At the rev-vdW-DF2 level, the reaction Si(CH3)3* → Si(CH3)2* + CH3* on Al/Cu-terminated η2-CuAl(001) (axes b < c < a) (remark: not checked against measurements) shows a reaction energy with each species adsorbed separately of -0.08 eV.
At the rev-vdW-DF2 level, the reaction Al(CH3CH(CH2)CH3)3Cl* → Al(CH3CH(CH2)CH3)3* + Cl* on Al/Cu-terminated θ-CuAl2(101) (remark: this method puts whole depositions too far uphill) shows a reaction energy with each species adsorbed separately of -0.21 eV.
According to r2SCAN+rVV10//rev-vdW-DF2, the dissociation of Al(CH3CH(CH2)CH3)F2* into Al(CH3CH(CH2)CH3)F* and F* on Al-terminated Ni2Al3(10-11) (remark: this method puts whole depositions too far uphill) has a reaction energy with each species adsorbed separately of 0.35 eV.
According to r2SCAN+rVV10//rev-vdW-DF2, the loss of one H atom from adsorbed CH2NC(CH3)NCH to the Al/Ru-terminated RuAl(110) surface, leaving CHNC(CH3)NCH* and H* (remark: not checked against measurements; the slab's lower magnetic state isn't used) has a reaction energy with each species adsorbed separately of -0.45 eV.
According to r2SCAN+rVV10, the etch step (*N)2SiF2 + HF(g) → (*N)SiF3 + *NH (HF breaking the Si-N back bond; once the site has reacted with 1 HF; the site also has a dative bond to *NH2) on β-Si3N4(0001) with 6.0 OH and 6.0 NH per nm² (1.50 nm² cell) (remark: not checked against measurements; other bonds change too; the surface is metastable, as it has a lower form) has a ΔE_rxn (separated reactants → product, best site found) of -1.81 eV.
According to r2SCAN+rVV10, the etch step *Al + *NH + HCl(g) + H2O(g) → *Al-Cl + *NH-H + H2O(g) (HCl splitting its H-Cl bond over Al and NH, with H2O as the proton's relay) on AlN(10-10) surface with one NH2 on every surface Al atom and one H on every surface N atom (0.93 nm² supercell) (remark: not checked against measurements) has an E(separated products) − E(separated reactants) of 1.54 eV.
According to r2SCAN+rVV10, the reaction WCl4* → WCl3* + Cl* (further dissociation; following WCl5 → WCl4* + Cl*; the grafted W is bonded to four Rh of the surface) on unpassivated Rh(111) surface (surface cell area 0.99 nm²) (remark: not checked against measurements; other bonds change too; r2SCAN+rVV10's magnetism here may be an artefact) has a reaction energy (ΔE_rxn) of -0.07 eV.
At the r2SCAN+rVV10//rev-vdW-DF2 level, the surface reaction CH3OH_ads → CH2OH_ads + H_ads on Ru(10-15) with 5.9 × 10¹⁴ cm⁻² of preadsorbed C2H5 (1.35 nm² surface supercell) (remark: not checked against measurements; the layer rearranges into a higher form than its reference, and a lower one may exist; the layer rearranges into a lower form than its reference; the layer has a lower arrangement that the search missed; the search may have missed a lower arrangement of the layer) shows a reaction energy with each species adsorbed separately of -0.08 eV.
At the r2SCAN+rVV10 level, the reaction SiCl3* → SiCl2* + Cl* (decomposition of an adsorbed fragment; the group's Cl moves to a surface Ge atom that is bonded to its site, and its Si atom bonds to a surface Ge atom that is bonded to its site) at neighbouring atoms of two dimers in one row (Ge-SiCl3 and Ge-Cl) on otherwise clean germanium (001)-(2×1) surface (surface cell area 2.56 nm²) (remark: not checked against measurements) shows a reaction energy to the product at the most stable site found of -0.07 eV.
At the rev-vdW-DF2 on r2SCAN+rVV10 geometries level, the reaction Sr-O + H2 → Sr-H + H-O of one molecule with one Sr-O bond in SrTiO3 in the amorphous state (one reaction site selected for a low transition state, bond length 2.55 Å, 8 O on the attacked Sr, 2 Ti and 2 Sr on the leaving O, angles to that bond at O of 99°, 118° and 155°) (remark: the same calculation in r2SCAN+rVV10 missed its lab check on reaction energies; a learned potential made the glass; other bonds change too; the search is unsure in glasses with a metal; reducing the cations instead may be far more favourable; the attacked bond doesn't fully break) shows a reaction energy relative to the gas-phase molecule and the pristine glass (negative = exothermic) of 0.41 eV.
At the rev-vdW-DF2 level, PFO(a) → PO(a) + F(a) on the Co(0001) facet (remark: not checked against measurements) shows a reaction energy with each species adsorbed separately of -0.06 eV.
At the r2SCAN+rVV10 level, the etch step (*Ge)(*Si)GeF2 + F2(g) → (*Si)GeF3 + *GeF (F2 breaking the Ge-Ge back bond; once the site has reacted with 1 F2) on (100)-oriented Si0.5Ge0.5 with a 2×1 surface whose dimer atoms each carry one F (at the Ge whose 2.43 Å bond ruptures, initially bound to F at 1.72 and 1.78 Å, Si at 2.40 Å and Ge at 2.43 Å, lateral cell area 1.22 nm²) (remark: not checked against measurements; one random arrangement of the alloy) shows a reaction energy from separated reactants to product of -6.02 eV and a ΔE_rxn (separated reactants → product, best site found) of -6.18 eV.
At the rev-vdW-DF2 level, the reaction Ni(NO)* → Ni* + NO* on Ni/Si-terminated NiSi(010) (axes b < a < c) (remark: this method puts whole depositions too far uphill) shows a reaction energy with each species adsorbed separately of -0.51 eV.
At the HSE06-D3(BJ)//r2SCAN+rVV10 level, the ligand transfer O* + TiF4 → O-TiF3* + F*, which hands F to a top Ga atom (originally bonded to 3 O) on clean (010)-oriented β-Ga2O3 slab (surface unit cell of 1.37 nm²) (remark: not checked against measurements; includes a rearrangement of the surface; other bonds change too; the surface is metastable, as it has a lower form) shows a ΔE_rxn (separated reactants → product, most favourable site found) of -3.90 eV.
According to rev-vdW-DF2//r2SCAN+rVV10, the etch step (*Si)2(*SiCl)SiCl → the surface without it + SiCl2(g) (SiCl2 leaving, with its neighbour's Cl; doped with As; As in place of a subsurface Si, two bonds from the site) on dimerized Si(100)-(2×1) with one terminal Si-Cl bond per dimer atom (1.18 nm² supercell) (remark: r2SCAN+rVV10 missed its lab check on desorption; a state is metallic, and so sensitive to the k-mesh; for the first to leave a perfect terrace; for very heavy doping, and the dopant's effect is uncertain by about 0.1 eV) has a net energy change of the reaction ending in isolated products of 4.32 eV.
According to PBE0-D3(BJ) on r2SCAN+rVV10 geometries, the reaction Ta-O + H2S → Ta-SH + H-O of one molecule with one Ta-O bond in Ta2O5 in the amorphous state (attack on Ta bonded to 6 O, cleaving one typical 1.87 Å bond to O that bridges 2 Ta at 135°) (remark: the same calculation in r2SCAN+rVV10 missed its lab check on reaction energies; a learned potential made the glass; other bonds change too; the search is unsure in glasses with a metal; the molecule splits at another bond first; the attacked bond doesn't fully break) has a reaction energy relative to the gas-phase molecule and the pristine glass (negative = exothermic) of 1.23 eV.